Calculated properties

r²SCAN+rVV10//rev-vdW-DF2 gives (CH3)2NNH2(a) → CH3N(CH2)NH2(a) + H(a) on Ru(0001) precovered with 0.6 p-cymene/nm² (1.59 nm² cell, cymene: p-cymene) (remark: the same calculation in rev-vdW-DF2 missed its lab check on clean surfaces' barriers; the clean surface's cell may differ in width) an energy of the transition state less that on the clean surface, both relative to the gas of 0.40 eV.
rev-vdW-DF2 gives the surface reaction H$_{2}$(ad) → 2 H(ad) on Mo(110) with coadsorbed PF$_{3}$ (3.6 nm⁻²) (surface cell area 1.12 nm²) (remark: this method missed its lab check on clean surfaces' barriers; the clean surface's value is doubtful) an energy of the transition state less that on the clean surface, both relative to the gas of -0.03 eV.
RPBE//rev-vdW-DF2 predicts that Rh(CH$_{2}$CHCH$_{2}$)(CO)$_{2}$* dissociation into Rh(CO)$_{2}$* and CH$_{2}$CHCH$_{2}$* on Rh(211) with 7.5 preadsorbed NH per nm² (surface cell area 1.07 nm²) (remark: the layer rearranges into a higher form than its reference, and a lower one may exist; the clean surface's value is doubtful) has an energy of the transition state less that on the clean surface, both relative to the gas of 2.75 eV.
rev-vdW-DF2 gives the reaction Ir(MeCp)(chd)* → Ir(MeCp)* + chd* on Ir(211) precovered with 1.6 (MeCp) per nm² (1.82 nm² cell, chd: 1,3-cyclohexadiene) (remark: this method missed its lab check on clean surfaces' barriers; the clean surface's value is doubtful) an energy of the transition state less that on the clean surface, both relative to the gas of 2.51 eV.